First-principles data

Ta3WTe2S6 (Imm2) by r²SCAN → plasma frequency anisotropy ω$_{p}$,mid/ω$_{p}$,max along the principal axes 0.85, planar-surface α$_{s}$ 67 %, −Re(ε)/Im(ε) at a wavelength of 1550 nm 0.00, reflectance at 1550 nm 48 %, reflectivity difference ΔR between polarisations at λ = 1550 nm 18 points
Cs$_{2}$HgAsBr$_{6}$ (Fm$\bar{3}$m, No. 225) by r2SCAN+rVV10 → total magnetic moment per atom 0.00 μB/atom
La$_{3}$InTe$_{6}$ (P$\bar{1}$, No. 2) by r2SCAN+rVV10 → total magnetic moment per atom 0.00 μB/atom
AlTa$_{3}$N$_{4}$ (Pm$\bar{3}$m, No. 221) by r2SCAN, with independent particles → film extinction coefficient at 248 nm 0.88, film refractive index at 248 nm 2.06
Sr4PtCu3 (Pmm2) by r²SCAN → total magnetic moment per atom 0.00 μB/atom
alpha-tin selenide (Pnma, No. 62) by rev-vdW-DF2 → total magnetic moment per atom 0.00 μB/atom
Sc$_{2}$Cu$_{5}$Ga$_{3}$(061) surface (Cmc2$_{1}$, No. 36) by r²SCAN → surface energy 1.54 J/m2
FeB-type hafnium monosilicide by r2SCAN, for the best-conducting or the mean polarisation (remark: above a zero of ε1 at 0.40 eV that is too damped to count) → lowest plasmon energy (best-conducting or mean polarization) 19.20 eV
Li$_{2}$Cd$_{5}$O$_{5}$ (Amm2, No. 38) by r²SCAN → modulus of elasticity in shear 23 GPa, Young's modulus 64 GPa
Ag$_{2}$TiTe$_{3}$ (C2/m, No. 12) by r²SCAN → total magnetic moment per atom 0.00 μB/atom
MnFe$_{8}$ (R$\bar{3}$, No. 148) by r²SCAN → modulus of elasticity in shear 58 GPa, Young's modulus 154 GPa
Al2BP3O12 (P63/m) by r2SCANh → total magnetic moment per atom 0.00 μB/atom
cubic perovskite thallium manganese fluoride, element: Tl by harmonic phonons (r2SCAN, with PBEsol+U's Born charges) → single-axis r.m.s. atomic displacement √⟨u²⟩ of Tl at T = 0 K (r2SCAN meta-GGA) 0.0441 angstrom, single-axis r.m.s. atomic displacement √⟨u²⟩ of Tl at T = 298 K (r2SCAN meta-GGA) 0.1432 angstrom, lowest r2SCAN phonon frequency among zone-center optical and cell-doubling modes 37 1/cm
K3BiO3 (P213) by HSE → calculated direct gap E$_{g}$^dir 4.57 eV
Nb2Pd (I4/mmm), (001) surface by r²SCAN → surface energy 1.91 J/m2
thallium(III) phosphate (Cmcm, No. 63) by r2SCAN+rVV10 → total magnetic moment per atom 0.00 μB/atom
Ruddlesden–Popper Ba$_{3}$Sn$_{2}$O$_{7}$ by G₀W₀@r2SCAN (with r2SCAN's spin-orbit coupling added) → calculated minimum direct band gap (G0W0+SOC) 4.25 eV, calculated offset of the smallest direct gap above the band gap in G0W0 with SOC 0.27 eV
BiIrS (P2$_{1}$3, No. 198), temperature: 600, carriers: electrons, doping: 19 by r2SCAN's bands with HSE06's correction to the gap (with spin-orbit coupling) → calculated E$_{g}$ (with SOC) 1.26 eV
Bi$_{3}$AsTe$_{6}$ (R3m, No. 160) by HSE → calculated direct gap E$_{g}$^dir 0.80 eV
NaIr$_{4}$Sb$_{12}$ (Im$\bar{3}$, No. 204) by r2SCAN, from the Fermi surface → ⟨ħω_p⟩ 1.80 eV
La$_{2}$BiO$_{2}$ (I4/mmm, No. 139) by r2SCAN+rVV10 → modulus of elasticity in shear 34 GPa, Young's modulus 87 GPa
ordered Mg$_{0.2}$Cd$_{0.8}$O (P$\bar{6}$m2, No. 187) by HSE (remark: metallic, and in good metals electrons carry most of the heat; the lattice part leaves out scattering by electrons, so may be too high) → lattice thermal conductivity (LTC) along the highest-LTC direction, HSE06-BTE, 300 K 6.95 W/(m K)
SrHgBr4 (I41/a) by Boltzmann equation in r2SCAN → average frequency-normalised phonon broadening at 300 K at the r2SCAN level 9.5 %
In$_{4}$S (I4/m, No. 87), wavelength: 193, thickness: 10 by r2SCAN+rVV10, for the best-conducting or the mean polarisation → lowest plasmon energy (best-conducting or mean polarization) 12.31 eV